When lithium replacing zinc in Ba1 Ga2 Mg1 Zn2 (P-3m1) (1/18 substitution) is calculated with r²SCAN+SOC, the density of states within about 0.4 eV of the Fermi level is 0.418 states/eV per atom. We ran GGA-PBEsol on Ir1 Rh1 Y2 (P4/mmm) and found that its density of states within about 0.4 eV of the Fermi level is 0.429 states/eV per atom. We ran r²SCAN-L on a neutral Ge-on-Sn antisite (site 4 of 5) in Sn5Ge2Si5 (P3m1) (36-atom cell) and found that its density of states within about 0.4 eV of the Fermi level is 0.075 states/eV per atom. When phosphorus replacing selenium in Bi2 Rh3 Se2 (C2/m) (with 12.5% phosphorus) is calculated with optB86b-vdW, the density of states within about 0.4 eV of the Fermi level is 0.502 states/eV per atom. We ran HSE on gallium replacing indium in Au2 In2 Ni3 (R-3m) (with 25% gallium) (remark: doubtful: this method may have relaxed the cell to another structure than the given one) and found that its density of states within about 0.4 eV of the Fermi level is 0.360 states/eV per atom. We ran r²SCAN+rVV10 on ordered CdPtSi0.5Ge0.5 (Pmc2_1) and found that its density of states within about 0.4 eV of the Fermi level is 0.305 states/eV per atom. We ran r²SCAN on As substituting for Pt in Pt2Al3 (P-3m1) (1 in 18) and found that its density of states within about 0.4 eV of the Fermi level is 0.218 states/eV per atom. We ran r²SCAN+SOC on Ca2HfTaN4 (P2/m) and found that its density of states within about 0.4 eV of the Fermi level is 0.198 states/eV per atom. We ran BLYP on a neutral silver-on-gold antisite defect in Ag1 Au1 Ca1 Y1 (F-43m) (32-atom supercell) and found that its density of states within about 0.4 eV of the Fermi level is 0.686 states/eV per atom. When a neutral gold vacancy (site 2 of 3) in Au3 In1 Zr4 (P4/mmm) (32-atom supercell) is calculated with HSE, the density of states within about 0.4 eV of the Fermi level is 0.813 states/eV per atom. When C substituting for B in BaScB2O6 (R-3) (1 in 8) is calculated with GGA-PBEsol, the density of states within about 0.4 eV of the Fermi level is 0.420 states/eV per atom. We ran HSE on Ag2 Au3 In1 (Pmmn) and found that its density of states within about 0.4 eV of the Fermi level is 0.233 states/eV per atom. When S4 Se4 Ta1 W3 (Pm) is calculated with HSE06+D3(BJ), the density of states within about 0.4 eV of the Fermi level is 0.204 states/eV per atom. We ran r²SCAN on a neutral germanium-on-iron antisite defect in Ca1 Fe1 Ge2 Mn1 (I-4m2) (25-atom supercell) and found that its density of states within about 0.4 eV of the Fermi level is 0.537 states/eV per atom, its spin polarisation near the Fermi level is -16.93 %, its net spin moment of the cell is 26.7 μB and its largest spin moment on one atom is 3.591 μB. When Hf5ZrSi3 (Amm2) is calculated with r²SCAN, the density of states within about 0.4 eV of the Fermi level is 0.505 states/eV per atom, the shear modulus (Hill average) is 90.15 GPa, the Young's modulus (Hill average) is 223.6 GPa, the energy of mixing from Hf2Si and Zr2Si in the P-62m structure is -13.16 meV/atom, the Poisson's ratio (Hill average) is 0.240 and the longitudinal speed of sound in a polycrystal is 5.042 km/s. When the neutral aluminum self-interstitial in Al1 Cu1 Mg14 (P-6m2) (48-atom supercell) is calculated with HISS, the density of states within about 0.4 eV of the Fermi level is 0.313 states/eV per atom.